Simulation summary

Crystal & Symmetry & Case & Functional & VBM depth below vacuum [eV] \\
\hline
KBH4 & P42/nmc & (100) surface, 7.0 Å film & r²SCAN & 6.63 \\